First-principles data

Compound & Space group & Case & Method & Remark & Result \\
\hline
In2Ga2PNAs2 & Pm & - & GGA-PBEsol & - & mean atomic volume 21.2 Å³ per atom \\
Pt7Ni & Fm-3m, cubic & - & DFT-LDA & - & spin polarization around the Fermi energy -22.77 %; largest local spin magnetic moment μ_spin 0.793 μB \\
SnSi11 & P-4m2 & - & HSE & - & calculated smallest valence-to-conduction band gap at the same k-point 0.907 eV \\
B2NAs & P-4m2 & - & HSE & - & length of lattice vector a 2.971 Å; c-axis length 4.267 Å; ρ 4.872 g/cc; avg. NN distance r_NN 1.772 Å; shortest N–neighbor distance in the first coordination shell 1.705 Å; maximum distance from N to its first-shell neighbors 1.705 Å \\
CdBe4S2Se3 & Imm2, orthorhombic & - & HSE & - & calculated band gap E_g 3.13 eV \\
W3Mo5 & P-4m2 & - & MS0 & doubtful: the average over energy may be far from the value at the Fermi level itself, and can even change the other way & density of states within about 0.2 eV of the Fermi energy 0.507 states/eV per atom \\
Zr4AuGe & I422, tetragonal & - & PET-OMAD-S (machine-learned potential) & - & ΔE_f -0.56 eV per atom \\
ZrTa2Al4 & I4/mmm, tetragonal & - & HSE & - & frequency of the lowest Γ-point optical mode (negative values denote imaginary frequencies) 104.3 cm-1 \\
Na2CaHfTe4 & P2/m & at 8 GPa & TASK & - & calculated smallest valence-to-conduction band gap at the same k-point 0.610 eV \\
CmCo2 & Fd-3m & on the lattice of CmPt2 & r²SCAN & - & density of states within about 0.2 eV of the Fermi energy 1.505 states/eV per atom; spin polarization around the Fermi energy -57.45 %; largest local spin magnetic moment μ_spin 6.618 μB \\
ZnGa2Se3S & Cm & - & r2SCAN+D4 & - & enthalpy of mixing ΔH_mix from the I-42m end members ZnGa2Se4 and ZnGa2S4 4.506 meV per atom \\
NaAlS2 & C2 & - & GGA-PBEsol & - & mean atomic volume 32.5 Å³ per atom \\